{"formula": "δ′-NbN", "sg": "P63/mmc", "case": "+1.5% uniaxial strain along [1-100]", "xc": "HSE06", "remark": "without LO-TO splitting", "highest phonon wavenumber at q = 0 (without LO–TO splitting) [cm-1]": 688}
{"formula": "SrHgSi", "sg": "P63/mmc", "xc": "HSE12s", "remark": "without LO-TO splitting", "highest phonon wavenumber at q = 0 (without LO–TO splitting) [cm-1]": 262}
{"formula": "BeZnGe2As4", "sg": "I-4, tetragonal", "case": "+1% uniaxial strain along [110], other dimensions held", "xc": "SevenNet-l3i5+D3(BJ) (machine-learned potential)", "remark": "without LO-TO splitting", "highest phonon wavenumber at q = 0 (without LO–TO splitting) [cm-1]": 506}
{"formula": "Co2FeAl", "sg": "Fm-3m, cubic", "case": "-3% biaxial strain in the (001) plane, other dimensions held", "xc": "r2SCAN", "remark": "without LO-TO splitting", "highest phonon wavenumber at q = 0 (without LO–TO splitting) [cm-1]": 400}
{"formula": "Hf2Mn3Ir", "sg": "R-3m, rhombohedral", "xc": "SevenNet-0 (machine-learned potential)", "remark": "not the ground state; doubtful: it relaxed to a cell whose proportions differ from the given one's by over 8%; without LO-TO splitting", "highest phonon wavenumber at q = 0 (without LO–TO splitting) [cm-1]": 308}
{"formula": "SnGeSi", "sg": "P3m1, trigonal", "case": "-2% biaxial strain in the (0001) plane", "xc": "GFN1-xTB (tight binding)", "remark": "without LO-TO splitting", "highest phonon wavenumber at q = 0 (without LO–TO splitting) [cm-1]": 443}
{"formula": "B5N4Sb", "sg": "I-4, tetragonal", "xc": "PBEsol", "remark": "without LO-TO splitting", "highest phonon wavenumber at q = 0 (without LO–TO splitting) [cm-1]": 969}
{"formula": "Sr2TeBr2", "sg": "R-3m, rhombohedral", "case": "+0.75% uniaxial strain along [0001]", "xc": "r²SCAN+D3(BJ)", "remark": "without LO-TO splitting", "highest phonon wavenumber at q = 0 (without LO–TO splitting) [cm-1]": 162}
{"formula": "chalcopyrite AgAlSe2", "sg": "I-42d", "case": "at 1.5 GPa", "xc": "r2SCAN", "remark": "without LO-TO splitting", "highest phonon wavenumber at q = 0 (without LO–TO splitting) [cm-1]": 370}
{"formula": "Zr3S4Te2", "sg": "P3m1, trigonal", "xc": "HSE06+D3(BJ)", "remark": "without LO-TO splitting", "highest phonon wavenumber at q = 0 (without LO–TO splitting) [cm-1]": 348}
{"formula": "LaZrBi", "sg": "P4/nmm, tetragonal", "xc": "r2SCAN", "remark": "without LO-TO splitting", "highest phonon wavenumber at q = 0 (without LO–TO splitting) [cm-1]": 197}
{"formula": "β-Sn", "sg": "I41/amd", "case": "+1% uniaxial strain along [001], other dimensions held", "lab value": "unstrained Sn (β-Sn, I41/amd): highest zone-centre phonon 132.5 cm⁻¹ (Γ5 mode, neutron scattering)", "xc": "PET-MAD-S 1.6 (machine-learned potential)", "remark": "without LO-TO splitting", "highest phonon wavenumber at q = 0 (without LO–TO splitting) [cm-1]": 114}
{"formula": "Zn4SSe3", "sg": "I-42m, tetragonal", "case": "+2% uniaxial strain along [001], other dimensions held", "xc": "PBEsol", "remark": "without LO-TO splitting", "highest phonon wavenumber at q = 0 (without LO–TO splitting) [cm-1]": 288}
{"formula": "LaZnPO", "sg": "R-3m, rhombohedral", "case": "-4.5% uniaxial strain along [11-20]", "xc": "HSE06", "remark": "without LO-TO splitting", "highest phonon wavenumber at q = 0 (without LO–TO splitting) [cm-1]": 419}
{"formula": "LT-TiPtGe", "case": "+2% uniaxial strain along [001], other dimensions held", "xc": "PET-OMat-S (machine-learned potential)", "remark": "without LO-TO splitting", "highest phonon wavenumber at q = 0 (without LO–TO splitting) [cm-1]": 226}
{"formula": "Cu3Sn", "sg": "P63/mmc", "case": "+1.5% biaxial strain in the (11-20) plane", "xc": "PBEsol", "remark": "without LO-TO splitting", "highest phonon wavenumber at q = 0 (without LO–TO splitting) [cm-1]": 217}